First-principles data

Formula  System  Method  Remark  ¹⁷O C_Q [MHz]
amorphous-phase InGaZnO4  O atom (bonded to 1 In, 1 Ga and 1 Zn; 3.53 Å from the defect) at an O vacancy (charge 0; the missing O was bonded to 1 Ga and 2 Zn; nearest metals Zn at 1.8 Å, Zn at 2.4 Å, Ga at 3.5 Å, Zn at 3.6 Å and Zn at 3.6 Å)  LAK on r2SCAN geometries  such values missed their lab check; a learned potential made the glass; it may ionize in a larger cell; includes a lasting rearrangement of the glass  4.61